DFT results

## orthorhombic AgCu<sub>2</sub>PSe<sub>4</sub> (Pmn2<sub>1</sub>), (120) facet
r²SCAN results
surface energy σ: 0.17 J/m^2

## orthorhombic cesium titanium oxide (Cs<sub>2</sub>TiO<sub>3</sub>) (Cmce), (001) facet
r²SCAN results
surface energy σ: 0.25 J/m^2

## orthorhombic NaGdTaNbO<sub>7</sub> (Imma), (101) facet
r²SCAN results
surface energy σ: 1.31 J/m^2

## rhombohedral Sb<sub>3</sub>AsO<sub>6</sub> (R-3m), (10-11) facet
r2SCAN+rVV10 results
surface energy σ: 0.19 J/m^2

## orthorhombic manganese copper arsenide (MnCuAs) (Pnma), (112) facet
r²SCAN results
surface energy σ: 0.81 J/m^2

## rhombohedral scandium rhodium oxide (ScRhO<sub>3</sub>) (R3c), (0001) facet
r2SCAN+rVV10 results
remark: may be polar
surface energy σ: 2.04 J/m^2

## orthorhombic RhBi<sub>3</sub> intermetallic (Pnma), (101) facet
r2SCAN+rVV10 results
surface energy σ: 0.40 J/m^2

## thortveitite (Sc2Si2O7) (C2/m), (110) surface
r²SCAN results
surface energy σ: 1.04 J/m^2

## monoclinic Y<sub>2</sub>Sc<sub>2</sub>Zr<sub>2</sub>BeB<sub>11</sub> (Pm), (203) facet
r²SCAN results
surface energy σ: 2.21 J/m^2

## alpha-AlF<sub>3</sub> (R-3c), (01-12) facet
r²SCAN results
remark: may be polar
surface energy σ: 2.73 J/m^2

## Be2SnSiP4 (I-4), (112) surface
r²SCAN results
remark: may be polar
surface energy σ: 1.20 J/m^2

## tetragonal V<sub>2</sub>Mo intermetallic (I4/mmm), (105) facet
r²SCAN results
surface energy σ: 2.92 J/m^2

## tetragonal LiGaGe<sub>2</sub>N<sub>4</sub> (I-42m), (102) facet
r²SCAN results
surface energy σ: 1.98 J/m^2

## monoclinic GeIr<sub>2</sub>S<sub>3</sub> (P2<sub>1</sub>), (001) facet
r2SCAN+rVV10 results
surface energy σ: 1.55 J/m^2

## calcite-type FeBO<sub>3</sub>, (10-14) facet
r²SCAN results
surface energy σ: 0.80 J/m^2

## orthorhombic Pd<sub>2</sub>Cu<sub>11</sub>Zn<sub>7</sub> intermetallic (Pmmm), (301) facet
r²SCAN results
surface energy σ: 1.43 J/m^2

## Pb4Zr3TiO12 (Cm), (111) surface
r²SCAN results
surface energy σ: 0.96 J/m^2

## tetragonal CuPN<sub>2</sub> (I-42d), (213) facet
r²SCAN results
remark: may be polar
surface energy σ: 1.61 J/m^2

## trigonal strontium zinc bismuth hydride (SrZnBiH) (P3m1), (11-22) facet
r²SCAN results
surface energy σ: 0.61 J/m^2

## cubic ScCo<sub>2</sub>In intermetallic (Fm-3m), (111) facet
r²SCAN results
surface energy σ: 1.80 J/m^2

## orthorhombic lutetium oxide (Lu<sub>2</sub>O<sub>3</sub>) (Pbcn), (111) facet
r²SCAN results
surface energy σ: 1.58 J/m^2

## rhombohedral BiSn<sub>4</sub>PTe<sub>4</sub> (R3m), (10-14) facet
r²SCAN results
surface energy σ: 0.27 J/m^2

## tetragonal La<sub>2</sub>O<sub>2</sub>Te (I4/mmm), (105) facet
r²SCAN results
surface energy σ: 0.76 J/m^2

## orthorhombic Cs<sub>2</sub>TlSb<sub>3</sub>As<sub>4</sub> (P2<sub>1</sub>2<sub>1</sub>2<sub>1</sub>), (210) facet
r2SCAN+rVV10 results
remark: perhaps lowered by a distortion
surface energy σ: 0.25 J/m^2

## hexagonal Zr<sub>3</sub>BSe<sub>2</sub> (P6<sub>3</sub>/mmc), (0001) facet
r²SCAN results
surface energy σ: 1.45 J/m^2

## SiS2 (P-4m2), (001) surface
r2SCAN+rVV10 results
surface energy σ: 0.14 J/m^2

## Sr2IrIn2As3 (P-6m2), (10-11) surface
r²SCAN results
surface energy σ: 0.78 J/m^2

## monoclinic dysprosium zinc titanium oxide (Dy<sub>2</sub>ZnTiO<sub>6</sub>) (Pm), (010) facet
r²SCAN results
surface energy σ: 1.25 J/m^2

## rhombohedral cesium gallium antimonide (Cs<sub>8</sub>Ga<sub>27</sub>Sb<sub>19</sub>) (R3), (10-11) facet
r2SCAN+rVV10 results
remark: may be polar
surface energy σ: 0.60 J/m^2

## tetragonal MgGa<sub>2</sub>GeN<sub>4</sub> (I-42m), (110) facet
r²SCAN results
surface energy σ: 1.99 J/m^2

## hexagonal Sc<sub>4</sub>SiB<sub>4</sub>S (P-6m2), (11-21) facet
r²SCAN results
surface energy σ: 1.64 J/m^2

## hexagonal zirconium beryllium boride (Zr<sub>3</sub>BeB<sub>5</sub>) (P-6m2), (11-26) facet
r²SCAN results
surface energy σ: 2.92 J/m^2